When gaseous ScCl3(OH2) (name: aquatrichloroscandium) is calculated with ωB97M-V//ωB97X-D3(BJ), the Sc 3d share of the extra electron's orbital in the relaxed anion is 58 %, the Sc 4s share of the extra electron's orbital in the relaxed anion is 17 %, the share of the extra electron's orbital in the relaxed anion that lies outside the free atoms' occupied shells is 21 % and the root-mean-square radius of the extra electron's orbital in the relaxed anion is 1.5 Å.